First-principles data

Formula & Space group & Theory & abs. cross section per particle volume (small sphere in water, 400–700 nm) [μm²/μm³] & abs. cross section per particle volume (small sphere in water, 700–1350 nm) [μm²/μm³] \\
\hline
InY$_{2}$Ge$_{2}$ & #127 & r2SCAN meta-GGA & 13 & 4.5 \\
YMgB4 & Pbam & r2SCAN meta-GGA & 18 & 7.9 \\
La2Ir3AuSi4 & P-4m2 & r2SCAN meta-GGA & 21 & 5.8 \\
BaAu4Ge2 & C2/m & r2SCAN meta-GGA & 17 & 5.5 \\
Heusler SnHfRu$_{2}$ & #225 & r2SCAN meta-GGA & 7.4 & 1.8 \\
Ta4Ir & I4/m & r2SCAN meta-GGA & 12 & 3.7 \\
GaY$_{2}$La & #123 & r2SCAN meta-GGA & 16 & 4.5 \\
Na6PdAu2 & R-3m & r2SCAN meta-GGA & 50 & 7.0 \\
Al$_{6}$Cu$_{6}$La & #71 & r2SCAN meta-GGA & 13 & 5.0 \\
ZnZr$_{8}$C$_{4}$ & #87 & r2SCAN meta-GGA & 16 & 7.0 \\
ZnHf$_{4}$GeC$_{2}$ & #187 & r2SCAN meta-GGA & 18 & 6.5 \\
Fe3Co & P2/m & r2SCAN meta-GGA & 15 & 5.5 \\
Ir$_{2}$PtTe$_{6}$ & #12 & r2SCAN+rVV10 & 11 & 4.6 \\
Mg$_{2}$SrBaGe$_{2}$ & #99 & r2SCAN meta-GGA & 10 & 1.7 \\
Au$_{5}$Cu$_{5}$Pd$_{2}$ & #12 & r2SCAN meta-GGA & 24 & 4.1 \\
SrAu5 & P6/mmm & r2SCAN meta-GGA & 28 & 6.6 \\
Au$_{2}$ZnGeTe$_{4}$ & #121 & r2SCAN+rVV10 & 8.8 & 5.6 \\
NbTiGe$_{2}$Sb$_{2}$ & #99 & r2SCAN meta-GGA & 6.6 & 3.2 \\
Ga$_{2}$ZnRu$_{2}$ & #127 & r2SCAN meta-GGA & 15 & 3.5 \\
LaAgAl3 & Cmcm & r2SCAN meta-GGA & 14 & 5.0 \\
Sn$_{2}$IrRhMg$_{4}$ & #187 & r2SCAN meta-GGA & 20 & 5.6 \\
In$_{5}$Au$_{4}$La & #12 & r2SCAN meta-GGA & 16 & 4.1 \\
Mg$_{8}$Ca$_{3}$Ba & #160 & r2SCAN meta-GGA & 31 & 2.9 \\
IrFe$_{4}$ & #87 & r2SCAN meta-GGA & 13 & 4.4 \\
Ta3V3Sb2 & R32 & r2SCAN meta-GGA & 12 & 3.6 \\
La3Ir2Cu2Ge4 & Immm & r2SCAN meta-GGA & 16 & 5.8 \\
MoZn3 & Pm-3m & r2SCAN meta-GGA & 8.6 & 6.9 \\
Ga$_{2}$Au$_{3}$Ba$_{3}$ & #63 & r2SCAN meta-GGA & 25 & 7.1 \\
Zn$_{6}$Au$_{4}$Sc & #187 & r2SCAN meta-GGA & 13 & 2.9 \\
GaCuPdSc & #216 & r2SCAN meta-GGA & 23 & 5.4 \\
Ni5AlB2 & Immm & r2SCAN meta-GGA & 19 & 4.7 \\
AlInAu$_{2}$ & #166 & r2SCAN meta-GGA & 11 & 2.2 \\